First-principles data

We ran r2SCAN+rVV10 on rock-salt InTe(100)/marcasite-type CuSe₂(101) and found that its work of separation is 0.694 J/m², its shortest distance across is 2.79 Å and its contact potential is -0.806 eV. When hexagonal NbSe₂(0001)/fcc Cu(100), fit 3 is calculated with r2SCAN+rVV10, the work of separation is 1.61 J/m², the shortest distance across is 2.38 Å and the contact potential is 1.21 eV. When cubic PbTe(110)/C-type Pr₂O₃(110) is calculated with r2SCAN+rVV10, the work of separation is 0.633 J/m², the shortest distance across is 2.20 Å and the interface dipole is 1.51 eV. When P63/mmc La(0001) on P63/mmc AlTi4N3(0001) is calculated with r2SCAN+rVV10, the work of separation is 2.80 J/m², the shortest distance across is 3.00 Å and the contact potential is -1.54 eV. We ran r2SCAN+rVV10 on orthorhombic RuB₂(001)/monoclinic ZrO₂(110) (remark: this method failed a lab check: work of separation) and found that its work of separation is 2.05 J/m². When cubic HfRu(110)/cubic Ge(110) is calculated with r2SCAN+rVV10 (remark: this method failed a lab check: work of separation), the work of separation is 3.31 J/m². When trigonal MgBe₂N₂(0001)/cubic GaAs(111)B, fit 2 is calculated with r2SCAN+rVV10, the work of separation is 0.741 J/m², the shortest distance across is 1.91 Å and the interface dipole is -0.843 eV. When orthorhombic Y₃Ge₄(001)/cubic TiN(100) is calculated with r2SCAN+rVV10, the work of separation is 1.12 J/m², the shortest distance across is 2.44 Å and the contact potential is 0.295 eV. We ran r2SCAN+rVV10 on tetragonal Bi₂O₂Se(101)/trigonal SrMg₂As₂(0001), fit 2 and found that its work of separation is 1.08 J/m², its shortest distance across is 1.94 Å and its interface dipole is -0.121 eV. When hexagonal Zr(101̄0)/orthorhombic PdSi(101) is calculated with r2SCAN+rVV10, the work of separation is 3.39 J/m², the shortest distance across is 2.64 Å and the contact potential is -1.12 eV. We ran r2SCAN+rVV10 on rhombohedral Ba₃As₂O₈(011̄2)/cubic BaO(100) and found that its work of separation is 0.602 J/m², its shortest distance across is 2.47 Å and its interface dipole is 0.393 eV. When orthorhombic Sc₂S₃(001)/cubic GaP(110) is calculated with r2SCAN+rVV10, the work of separation is 1.21 J/m², the shortest distance across is 2.37 Å and the interface dipole is -0.781 eV.